Calculated properties

Task: estimate the GGA-PBEsol result for the (112̄0) facet of PbSi₅ [P3m1, No. 156] (4.0 Å slab).
Answer: surface formation energy 0.9 J m⁻²

Task: estimate the revPBE result for the (110) facet of fluorite-type NiSi₂ (5.8 Å slab) (remark: doubtful: it includes the strain energy of another functional's geometry).
Answer: surface formation energy 1.2 J m⁻²

Task: estimate the PBE+D4 result for the (112̄0) facet of KO₃Br [R3m, No. 160] (11.8 Å slab).
Answer: surface formation energy 0.2 J m⁻²

Task: estimate the GGA-PBE result for the (0001) facet of Sm [R3̄m, No. 166] (6.1 Å slab).
Answer: surface formation energy 0.6 J m⁻²

Task: estimate the MS2 result for the (010) facet of gamma-TeO₂ [P2₁2₁2₁, No. 19] (10.2 Å slab) (remark: doubtful: it includes the strain energy of another functional's geometry).
Answer: surface formation energy 0.4 J m⁻²

Task: estimate the GGA-PBEsol result for the (100) facet of KNi₂Se₂ [I4/mmm, No. 139] (5.8 Å slab).
Answer: surface formation energy 0.5 J m⁻²

Task: estimate the WC result for the (101̄0) facet of WP [P6₃mc, No. 186] (5.2 Å slab) (remark: doubtful: it includes the strain energy of another functional's geometry).
Answer: surface formation energy 1.3 J m⁻²

Q: What does PET-MAD-S 1.6 (machine-learned potential) give for the (110) facet of pyrite-type ZnSe₂ [Pa3̄, No. 205] (4.5 Å slab)?
A: The surface formation energy is 0.3 J m⁻².

Q: What does DFT-LDA give for the (100) facet of Ga₄AlP₂As₃ [I4̄m2, No. 119] (5.9 Å slab) (remark: doubtful: it includes the strain energy of another functional's geometry)?
A: The surface formation energy is 0.9 J m⁻².

Q: What does PET-MAD-S 1.6 (machine-learned potential) give for the (100) surface of IrCu2Al3 [Cmmm] (4.2 Å film)?
A: The surface formation energy is 1.5 J m⁻².

Task: estimate the AM05 result for the (112̄0) facet of RbLaO₂ [R3̄m, No. 166] (3.8 Å slab).
Answer: surface formation energy 0.6 J m⁻²

Task: estimate the SevenNet-0 (machine-learned potential) result for the (100) facet of MnP-type NiSi [Pnma, No. 62] (10.2 Å slab).
Answer: surface formation energy 1.7 J m⁻²